* Sn/Rh(100), single adatom at a close-packed step: RPBE (remark: the same calculation in r2SCAN+rVV10 missed its lab check on barriers) hopping barrier on the upper terrace 0.637 eV, hopping barrier along the step's foot 0.446 eV, barrier for descending the step by a hop, from its upper edge 0.913 eV, Ehrlich-Schwoebel barrier by a hop (descent saddle less terrace saddle) 0.350 eV, barrier for descending the step by exchange, from its upper edge 1.205 eV, Ehrlich-Schwoebel barrier by exchange (descent saddle less terrace saddle) 0.642 eV
* single Au adatom at a type-A step edge (square microfacet) of Mg(0001): RPBE (remark: the same calculation in r2SCAN+rVV10 missed its lab check on barriers; the adatom is metastable, as it's lower once it enters or rearranges the surface) hopping barrier on the upper terrace 0.055 eV, hopping barrier along the step's foot 0.450 eV, barrier for descending the step by a hop, from its upper edge 0.180 eV, Ehrlich-Schwoebel barrier by a hop (descent saddle less terrace saddle) 0.020 eV, barrier for descending the step by exchange, from its upper edge 0.037 eV, Ehrlich-Schwoebel barrier by exchange (descent saddle less terrace saddle) -0.122 eV
* Rh/Ag(100), single adatom at a close-packed step: r2SCAN+rVV10 (remark: this method missed its lab check on barriers; the adatom is metastable, as it's lower once it enters or rearranges the surface) hopping barrier on the upper terrace 0.899 eV, hopping barrier along the step's foot 0.516 eV, barrier for descending the step by a hop, from its upper edge 1.199 eV, Ehrlich-Schwoebel barrier by a hop (descent saddle less terrace saddle) 0.302 eV, barrier for descending the step by exchange, from its upper edge 0.346 eV, Ehrlich-Schwoebel barrier by exchange (descent saddle less terrace saddle) -0.551 eV
* a single Ti adatom at a close-packed step of W(110): DFT (PBEsol) (remark: the same calculation in r2SCAN+rVV10 missed its lab check on barriers) hopping barrier on the upper terrace 0.496 eV, hopping barrier along the step's foot 0.587 eV, barrier for descending the step by a hop, from its upper edge 1.577 eV, Ehrlich-Schwoebel barrier by a hop (descent saddle less terrace saddle) 1.462 eV, barrier for descending the step by exchange, from its upper edge 1.538 eV, Ehrlich-Schwoebel barrier by exchange (descent saddle less terrace saddle) 1.424 eV